With DFT (r2SCAN), we obtain for ThV2O6 (C2/m) a largest atomic moment of 0.74 μB, a magnetisation of 0.00 T and a lead of parallel spins over the best other order of -9 meV per magnetic atom.